First-principles data

According to DFT (PBEsol), the band of the torsion of SiH bonded to Ge (mixed with the bend of H bonded to two Si; one mode per cell) at the reacting site after the step SiH2Cl* → SiH* + HCl(g) (at two bonded surface atoms (Ge-SiH2Cl and Ge-H)) on otherwise H-covered Si(110) (1.3 nm² cell) (remark: not checked against measurements; the product may have lower forms) has an IR intensity per cell with the field normal to the surface of 1.4 km/mol.
At the ωB97M-V/SMD//B3LYP-D4 with no outer waters level, the complexation reaction [MoCl4(H2O)2] + Cl⁻ ⇌ [MoCl5(H2O)]⁻ + H2O in aqueous solution (remark: this method missed its lab check; the method's mean absolute error on like measurements is 8.1 log units) shows a binding constant expressed as log10 K at 25 °C of 7.6 and a ΔG°_rxn(25 °C) of -43.1 kJ/mol.
According to HSE06 (relaxed in HSE06) + transition-state theory with r²SCAN prefactors, interstitial hydrogen in amorphous indium gallium zinc oxide (In:Ga:Zn = 2:1:3) (model 3 (162 atoms/cell)) (remark: a learned potential made the glass; the activation energy is too high, to judge by measurements) has a log10 of the defect diffusion coefficient in cm²/s for charge state +1 at 100 °C of -17.4, a log10 of the defect diffusion coefficient in cm²/s for charge state +1 at 200 °C of -14.1, a log10 of the defect diffusion coefficient in cm²/s for charge state +1 at 300 °C of -11.8 and a log10 of the defect diffusion coefficient in cm²/s for charge state +1 at 400 °C of -10.2.
According to r2SCAN meta-GGA, Ia-3 In2O3 containing 1.9×10²¹ Nb atoms/cm³ in place of 6.25% of the In atoms (ordered array of neutral impurities, 6 nearest-neighbor O, pure host's r2SCAN lattice, local symmetry 2, spin-orbit coupling neglected) (remark: the same calculation in HSE06 missed its lab check; another form is close in energy, and other methods may prefer it) has a Burstein–Moss shift of the undoped host at the same electron concentration in the rigid-band approximation of 1.716 eV, a rigid-band electron optical effective mass of the undoped host at equal carrier density of 0.463 m_0 and a bare plasma energy for the same number of electrons in the rigid bands of the undoped host of 2.38 eV.
According to HSE06 on r²SCAN+rVV10 geometries, HfO2:(La,Nb) in the polar Pca2₁ phase, on 6.25% and 6.25% of cation sites respectively (zero external stress, single Hf28La2Nb2O64 SQS cell, concerted ferroelectric switching via tetragonal geometry) (remark: not checked against measurements; the tetragonal structure is distorted) has a switching barrier E_b of 46.8 meV per formula unit.
According to r2SCAN meta-GGA, a defect pair of a W-on-In substitution and a native O interstitial in monoclinic Ga1 In1 O4 Zn1 in P2/m, monoclinic (Ga and Zn ordered in rows, charge +3, C1 symmetry, atom: the defect's O, with 1 O and 1 W as neighbours) (remark: further local modes may be missing) has a largest eigenvalue of the on-site force-constant matrix (all other atoms held fixed) of 35.1 eV/Å², an on-site IFC (intermediate axis, other atoms fixed) of 17.5 eV/Å² and a self-force constant along the softest principal axis with the rest of the lattice frozen of 2.78 eV/Å².
According to r²SCAN ΔSCF on r²SCAN+rVV10 geometries, a C atom (in C10H23MoN3; bonded to N and 3 C; one of 2 alike) of the adsorbed product of the step O-Mo(NtBu)2(NMe2)* + O → O-Mo(NtBu)2(NMeCH2)* + OH (earlier: Mo(NtBu)2(NMe2)2 binds at O-H and loses NMe2 as HNMe2) on α-cristobalite SiO2(101) with 4.9 Q³ silanols/nm² (adsorbed at an areal density of 0.61/nm²) (remark: not checked against measurements; the product may have lower forms) has a core-level C 1s binding-energy shift (relative to C bonded to N and 3 C in gaseous Mo(NtBu)2(NMe2)2) of 0.18 eV, an initial-state part of the C 1s shift (relative to C bonded to N and 3 C in gaseous Mo(NtBu)2(NMe2)2) of 0.68 eV and a final-state (screening) part of the C 1s shift (relative to C bonded to N and 3 C in gaseous Mo(NtBu)2(NMe2)2) of -0.50 eV.
At the HSE06 on r²SCAN geometries level, an O atom (bonded to 3 Ga; 3.15 Å from the defect) at an O vacancy (charge 0; the missing O was bonded to 3 Ga; nearest metals Ga at 1.1 Å, Ga at 1.7 Å, Ga at 2.6 Å, Ga at 3.1 Å and Ga at 3.5 Å) in amorphous Ga2O3 (remark: such values missed their lab check; a learned potential made the glass) shows a nuclear quadrupole coupling constant C_Q of ¹⁷O of 6.32 MHz.
According to rev-vdW-DF2, F atom transfer from adsorbed SiCl3F to the Si-terminated C54-TiSi2(111) surface, leaving SiCl3* (remark: not checked against measurements) has an energy of reaction with all species adsorbed separately of -0.38 eV.
According to DD-r²SCAN, a defect pair of a vacant Al site and interstitial H in wurtzite AlN (minimum-energy configuration at every charge state) (remark: not checked against measurements) has a (−2/−1) defect level above the top of the valence band of 2.87 eV, a ∂(ε(-1/-2) − E_VBM)/∂P of 8 meV/GPa and a pressure coefficient of the (-1/-2) transition level relative to the conduction band, as depth below the CBM of 36 meV/GPa.
According to HSE06-D3(BJ) on r²SCAN+rVV10 geometries, a 4-layer stack of MoSe2 in AbA BcB CaC AbA stacking (sites lettered from the bottom, anions in capitals) (remark: not checked against measurements) has a ΔV (top vacuum − bottom vacuum) of -143.1 mV and a P_2D (out of plane, positive upward) of -1.267 pC/m.
At the RPBE ΔSCF on r²SCAN+rVV10 geometries level, a C atom (bonded to 3 H and C; one of 3 alike) of intact adsorbed tBuOH on (2×2)-O_hcp/Ru(0001) at θ_O = 0.25 (adsorbed at an areal density of 0.99/nm²) (remark: not checked against measurements; the hole is probably overscreened in this small cell) shows a core-level C 1s binding-energy shift (relative to C bonded to 3 H and C in gaseous tBuOH, after adding the adsorbate-free surface's work function) of -0.57 eV.
According to ωB97M-V/SMD//B3LYP-D4, the third transition state in the aqueous cleavage of the In-O bond of In(OH)2(H2O)-OGa(OH)2(H2O) (a cluster model of an oxide of In, Ga, Zn or Sn, such as IGZO or ITO) by H2O2 (keeping its O-O bond) (3 further explicit waters, etchant at 1 mol/L, a path on which the metal first binds the new group; at this point: In-O breaks) has a Wiberg index of the scissile In–O bond to the leaving group of 0.05, an IAO partial charge of the central In of 1.59 e and a leaving-oxygen IAO charge of -0.87 e.
At the RPBE//rev-vdW-DF2 level, the surface reaction SiCl2CH3(a) → CH3(a) + SiCl2(a) over Si-terminated IrSi(011) (axes b < a < c) shows an activation energy (E_a) relative to the adsorbed reactant state of 0.94 eV.
At the r²SCAN+rVV10 level, N adsorbed on clean Al(111), coverage 7.3 nm⁻² (surface area of 0.83 nm² per cell) (remark: a rebuilt layer, which a real surface needn't reach; from a provisional projection) shows a mean N-Al ICOHP for added nitrogen bonded to 3 Al of -6.60 eV and an ICOBI bond index of the N–Al bonds, averaged over added N with Al coordination number 3 of 0.79.
According to HSE06 hybrid DFT, vacant O site near the boundary between non-crystalline HfO2 and non-crystalline InGaZnO4 (mixed Ga/In/Zn coordination (1/2/1), 6.4 Å inside a-InGaZnO4 from interface 1) (remark: one site in one model) has a net spin magnetic moment in charge state 0 of 0.00 Bohr magnetons and a d_min(Ga-Zn) across the vacancy, q = 0 of 2.71 Å.
At the r2SCAN meta-GGA level, Cl at the Σ13 (320)[001] symmetric tilt grain boundary in fcc Cu (substituting on the most compressed Cu site, one solute atom per 0.69 nm²) (remark: this method missed its lab check) shows an impurity segregation energy with respect to the substitutional position in bulk Cu (negative = attractive) of -0.98 eV.
At the ωB97M-V//ωB97X-D3(BJ) level, the gas-phase dissociation HfI(NMe2)⁺ → Hf(NMe2)⁺ + I (remark: not checked against measurements) shows a 0 K dissociation energy of 2.90 eV.
According to B2GP-PLYP-D3(BJ)//ωB97X-D3(BJ), the gas-phase dissociation Co(NH2)(chd) → Co(chd) + NH2 (chd: 1,3-cyclohexadiene) (remark: not checked against measurements; a ground state's spin is unsure; spin-contaminated) has a bond strength (BDE, 0 K) of 3.52 eV.
At the TASK level, an O vacancy near the SiO2/4H-SiC(11-20) interface (layer: amorphous SiO2, distance from interface 2: 1.7 Å, bonded atoms: 2 Si) (remark: one site in one model; the defect moves or rebonds away from this site; the same calculation in HSE06 missed its lab check) shows a U_eff (q = +1) of -0.16 eV and a U_eff (q = 0) of 2.56 eV.
At the r²SCAN+rVV10 on rescaled rev-vdW-DF2 geometries level, a single Ge-for-Ni substitution 1.4 Å under the terminating Al plane of NiAl(100) (remark: the same calculation in rev-vdW-DF2 missed its lab check on pure metals; metastable, as the impurity lies over 1 eV lower away from the site; reference state: run without spin, though it may be magnetic) shows a ΔE_seg (this site minus the equivalent site at 4.3 Å depth) of -0.23 eV.
According to r²SCAN+rVV10, 4H hexagonal SmScO3 (stress-free, space group P31c) (remark: not checked against measurements; the 4H hexagonal cell's phonons weren't tested) has an average Sm bond length of 2.362 Å, an ECN of Sm of 5.8, an average Sc bond length of 2.101 Å and an ECN of Sc of 5.8.
At the ωB97M-V//ωB97X-D3(BJ) level, the gas-phase dissociative ionization e⁻ + GeH3Me → GeH2Me⁺ + H + 2 e⁻ (remark: not checked against measurements) shows a thermochemical threshold at 0 K of 10.81 eV.
At the transition-state theory with Eckart tunneling on ωB97M-V//ωB97X-D3(BJ) level, the gas-phase ligand exchange ScBr3 + SiH2Cl2 → ScBr2Cl + SiH2BrCl (remark: not checked against measurements) shows a log10 of the bimolecular rate constant in cm³/(molecule·s) at 100 °C (high-pressure limit) of -16.8, a log10 of the bimolecular rate constant in cm³/(molecule·s) at 200 °C (high-pressure limit) of -16.4, a log10 of the bimolecular rate constant in cm³/(molecule·s) at 300 °C (high-pressure limit) of -16.0 and a log10 of the bimolecular rate constant in cm³/(molecule·s) at 400 °C (high-pressure limit) of -15.8.